With GGA-PBE, we obtain for MgGeO3 in C2/m (-3% biaxial strain in the (001) plane) a CBM effective mass of 0.32 m_e.

Calculations on B2N6Sc3Y in No. 8 with GGA-PBEsol yield a CBM effective mass of 1.27 m_e.

With revPBE, we obtain for MoSe2Te2W in No. 187 a CBM effective mass of 0.47 m_e.

With GGA-PBE, we obtain for Li2O7P2Pd in No. 74 a CBM effective mass of 3.44 m_e.